DFT results

1. W4Mo (C2/m), (100) surface, 6.4 Å film: DFT (PBEsol) work function 4.48 eV
2. (112̄0) Zr₂HfS₆ surface (P3̄m1, #164), 4.7 Å slab: DFT-LDA work function 5.21 eV
3. CoSi₂ (cobalt disilicide), (111)-oriented slab, approximately 12 Å thick: DFT (PBE) work function 5.03 eV
4. α-CTa2 (P-3m1), (11-20) surface, 4.6 Å film: DFT (PBEsol) work function 3.73 eV
5. NbSSe, 2D sheet, +1% in-plane biaxial strain: DFT (PBE) (remark: doubtful) work function 5.68 eV
6. (112̄0) AlB2-type yttrium diboride surface (P6/mmm, #191), 11.5 Å slab: DFT (PBE) work function 2.92 eV
7. (110) half-Heusler FeTaSb surface, 14.7 Å slab: DFT (PBE) (remark: doubtful) work function 4.17 eV
8. SnSb₂Te₄, Cu-on-Sn substitution (Cu(Sn)) in a sheet, 1 in every 4 substituted: DFT (PBE) work function 4.86 eV
9. D022 ZrAl3 (I4/mmm), (100) surface, 5.9 Å film: DFT (r2SCAN) work function 4.19 eV; vs measured: ZrAl3 (phase not stated): work function = 3.31 eV (1400 K, approximate)
10. SnTaS₂Se₂ (Pm, #6), 2D sheet, 1-layer slab: r2SCAN+rVV10 (remark: doubtful) work function 5.35 eV
11. Nb2CS2, P substituting for S in a sheet, 12.5% P: DFT (PBEsol) (remark: doubtful) work function 5.87 eV
12. WNbTe₄ (Cm, #8), 2D sheet, 1-layer slab: DFT-LDA work function 5.17 eV
13. (112̄0) NbTaC surface (P3m1, #156), 9.3 Å slab: DFT (r2SCAN) work function 3.46 eV
14. TaC (tantalum carbide), (001)-oriented slab, thickness ~11 Å, Zr replacing the outermost Ta atoms: DFT (PBEsol) work function 3.07 eV
15. (110) Heusler SnAg₂Li surface, 9.3 Å slab: DFT (PBEsol) work function 4.18 eV
16. (100) TiZrGeSi₃ surface (C2, #5), 4.3 Å slab: DFT (PBEsol) work function 4.17 eV
17. Cu (copper), (110) slab, 11.3 Å slab: DFT (r2SCAN) work function 4.38 eV; vs measured: work function = 4.5 eV (single crystal, (110) face, angle-resolved photoemission)
18. (010) PtZrSi surface (Pnma, #62), 7.8 Å slab: DFT (PBEsol) work function 4.48 eV
19. (001) δ-hafnium nitride surface, 9.1 Å slab: DFT (r2SCAN) work function 2.19 eV; vs measured: HfN (Fm-3m): work function = 3.7 eV
20. PtAu, (110) film, about 12 Å thick ({100} on the underlying cubic axes), with Hg for the outermost Au: DFT (PBE) work function 4.95 eV
21. Au (Fm-3m), (111) surface, 4.7 Å film: PBE+SOC work function 5.32 eV; vs measured: work function = 5.33 eV (single crystal, (111) face, recommended from several methods)
22. auricupride (AuCu₃), (111) slab, 8.6 Å slab: optB86b-vdW (remark: doubtful: the k-mesh, or the interpolation on it, may be too coarse) work function 5.08 eV
23. (110) Ru₂NbTi surface (P4/mmm, #123), 4.4 Å slab: DFT-LDA work function 4.23 eV
24. (101̄0) Ti₂HfN₃ surface (P3̄m1, #164), 5.3 Å slab: AM05 work function 3.68 eV
25. (010) ordered Ta₀.₅Nb₀.₅P surface (Imm2, #44), 6.6 Å slab: DFT (PBE) work function 4.88 eV
26. (101̄0) 211 MAX phase vanadium aluminum carbide surface, 7.6 Å slab: DFT (PBE) work function 4.01 eV
27. (112̄0) Ru₂ZrHfSb₂ surface (R3m, #160), 4.4 Å slab: DFT (PBE) work function 3.63 eV
28. SnPtTe4 (C2/m), (100) surface, 16.4 Å film: DFT (PBE) work function 4.42 eV
29. Rh (rhodium), (110)-oriented slab, thickness ~8 Å, Cu replacing the outermost Rh atoms: rev-vdW-DF2 work function 5.02 eV
30. (001) NaCl-type thorium mononitride surface, 12.8 Å slab: DFT-LDA work function 2.21 eV; vs measured: ThN (Fm-3m): work function = 3.1 eV
31. (100) W₃GeSi₅ surface (Fmm2, #42), 4.6 Å slab: DFT (PBE) work function 4.55 eV
32. (001) beta-cobalt surface, 8.7 Å slab: DFT (r2SCAN) work function 4.41 eV; vs measured: Co (fcc, Fm-3m): work function = 5 eV